DFT results

When Y3Pt4Si2 in C2/m, monoclinic is calculated with r2SCAN, the width of hyperbolic range is 0.00 eV and the mean interband ε2 from 800 to 2500 nm is 41.